Calculated properties

Within r2SCAN, the (10-10) surface of Be2Re in P63/mmc (7.5 Å film) is found to have an electron work function of 4.59 eV.
Within r2SCAN+D4, the (101) face of CaCu4Zn2 in I4/mmm, No. 139 (t_film = 7.8 Å) is found to have an electron work function of 4.41 eV.
The (11-20) surface of Zr4GaSnC2 in P-6m2 (6.6 Å film) was studied in HSE06, where its electron work function equals 3.07 eV.
The (100) surface of MnPdNiGa in I-4m2 (7.6 Å film) was studied in MGGAC, where its electron work function equals 4.48 eV.
The (100) face of SrNiGe3 in I4mm, No. 107 (t_film = 4.3 Å) was studied in rev-vdW-DF2, where its electron work function equals 4.00 eV.
Within r2SCAN, the (010) surface of RuPtO4 in P21/c (4.5 Å film) is found to have an electron work function of 6.34 eV.
The (110) face of CaLaYAg in P4mm, No. 99 (t_film = 7.7 Å) was studied in HSE06, where its electron work function equals 2.84 eV.
The (11-20) surface of Pt2Al3 in P-3m1 (6.3 Å film) was studied in HSE06, where its electron work function equals 4.76 eV.